Computed values

Calculations on GaAl4N2As3 (space group R3m) (ε_biax = +1.5% in the (0001) plane, all other strains zero) with GGA-PBEsol (remark: without LO-TO splitting) yield a top optical phonon of 680 cm-1.